Calculated properties

At the rVV10 level, a neutral Cu interstitial in MgMn2Cl6 [C2/m] (36-atom cell, from the pure elements) (remark: not the ground state) shows a defect formation energy of 2.1 eV. According to MS-PBEl, CaRuP [P4/nmm] has a density of states within about 0.2 eV of the Fermi level of 0.648 states/eV per atom. At the DFT-PBEsol level, O substituting for F (O$_\text{F}$) (site 1 of 3) in F$_3$Sn [#15] (1-in-36 replacement) shows a net spin moment of the cell of 1 μB and a largest spin moment on one atom of 0.175 μB. According to DFT-r2SCAN, S substituting for P (S$_\text{P}$) (6-fold site) in KP$_3$Zn$_4$ [#166] (1-in-12 replacement) has a lattice constant a of 4.037 Å, a lattice constant c of 34.16 Å, a mean distance from the doped site to its 6 nearest neighbours of 2.633 Å and a change in volume per atom of 0.869 %. At the DFT-PBEsol level, BeCd$_2$HgTe$_4$ [#121] shows a transverse speed of sound in a polycrystal of 1.693 km/s and an elastic Debye temperature of 180.3 K. According to optB88-vdW, the (11-20) surface of TaMo2C [P63/mmc] (7.5 Å film) has a density of states within about 0.2 eV of the Fermi level of 0.826 states/eV per atom. According to DFT-PBEsol, a neutral Nb vacancy (V$_\text{Nb}$) in AsCoNb [#62] (pure-element reservoirs, 24-atom supercell) has a defect formation energy of 1.1 eV. According to DFT-r2SCAN, a neutral Si vacancy (V$_\text{Si}$) (next to 8 Nb and 2 Si) in Nb$_6$Si$_5$ [#15] (periodic cell with 44 atoms) has a density of states within about 0.4 eV of the Fermi level of 0.512 states/eV per atom. At the DFT-r2SCAN level, Ga substituting for Al (Ga$_\text{Al}$) (site 1 of 2) in Al$_4$Co$_2$CuNi [#38] (1-in-16 replacement) shows a density of states within about 0.4 eV of the Fermi level of 0.465 states/eV per atom. According to DFT-r2SCAN, Nb7AlB6 [P-1] (far pair) has a shortest distance between the two Al atoms of 3.897 Å. At the r2SCAN+D3(BJ)-ATM level, In substituting for Si in HfSiO4 [I41/amd] (1 in 8) shows a calculated widest gap near the Fermi level of 5.381 eV and a calculated gap between filled and empty levels of 0.000 eV. As measured, undoped HfSiO4 (amorphous) has a band gap of 6.0 eV. According to DFT-r2SCAN, a neutral Al self-interstitial (Al$_\text{i}$) in Al$_2$AsIn$_3$Sb$_4$ [#5] (periodic cell with 30 atoms) has a largest shift of a host atom of 0.274 Å.